r2SCAN predicts that the CsCl-type CoFe(211) surface has a γ_surf of 2.92 J/m².
PBEsol gives the CrMo2B2(201) surface [#127] (no spin) a γ_surf of 3.31 J/m².
r2SCAN gives the GaIr2OsMn4(111) surface [#25] a γ_surf of 2.30 J/m².
r2SCAN gives the PdRh3Fe4(110) surface [#229] a γ_surf of 1.94 J/m².
r2SCAN predicts that the MnTi12Sc3C16(100) surface [#229] has a γ_surf of 1.65 J/m².
r2SCAN gives the Mo4VTiZr2N3(001) surface [#123] a γ_surf of 1.67 J/m².
r2SCAN gives the TiPaN3(121) surface [#62] a γ_surf of 1.48 J/m².
r2SCAN predicts that the (2-1-13) surface of SiBI7 [R3] has a γ_surf of 0.03 J/m².
r2SCAN+rVV10 gives the (101) surface of AgInSn2As4 [I-4] a γ_surf of 0.71 J/m².
r2SCAN gives the Zr15N16(100) surface [#229] a γ_surf of 1.49 J/m².
r2SCAN gives the C15 Ni2Zr(111) surface (no spin) a γ_surf of 2.11 J/m².
r2SCAN gives the (102) surface of Al2SiSe [I-42d] a γ_surf of 0.83 J/m².